[RPA@r2SCAN] Hf3N6Ta2W (space group P3m1) (remark: doubtful: it includes the strain energy of another functional's geometry): formation energy per atom = -1.21 eV atom⁻¹
[rVV10] C7H5P (space group Pc): formation energy per atom = 0.15 eV atom⁻¹
[HSE] ReVS2Se2 (space group P-6m2) (remark: doubtful: it includes the strain energy of another functional's geometry): formation energy per atom = -0.58 eV atom⁻¹
[r2SCAN+D3(BJ)] HfNb2S8Ta (space group C2/m): formation energy per atom = -1.40 eV atom⁻¹
[r²SCAN] LaTiNO2 (space group Pmma): formation energy per atom = -3.02 eV atom⁻¹
[HSE] Fe2PtAlC (space group P4/mmm) (remark: doubtful): formation energy per atom = -0.04 eV atom⁻¹
[r²SCAN] LiRhSe2 (space group R-3m): formation energy per atom = -0.82 eV atom⁻¹
[BEEF-vdW] BeCd5S4Te2 (space group P3m1): formation energy per atom = -0.57 eV atom⁻¹
[r²SCAN] rhombohedral barium titanium oxide (space group R3m): formation energy per atom = -3.41 eV atom⁻¹ [measured: BaTiO3 (P4mm): formation enthalpy -1659.8 kJ/mol (298 K)]
[HSE] La3O (space group P6322): formation energy per atom = -1.36 eV atom⁻¹
[GGA-PBEsol] HfN2S2Y2 (space group I4/mmm): formation energy per atom = -1.87 eV atom⁻¹
[OFR2] Ag4Ba3La (space group P4/mmm) (remark: doubtful: it includes the strain energy of another functional's geometry): formation energy per atom = -0.21 eV atom⁻¹
[r2SCAN+D4] Al2Cl2SSe (space group Pm): formation energy per atom = -1.45 eV atom⁻¹
[HSE] GaRhZr (space group Pnma): formation energy per atom = -0.98 eV atom⁻¹
[HSE] Ga4Nb3Ti (space group Pmm2): formation energy per atom = -0.45 eV atom⁻¹
[GGA-PBEsol] Ti4Nb4Ta4CoCu3 (space group P-43m): formation energy per atom = 0.08 eV atom⁻¹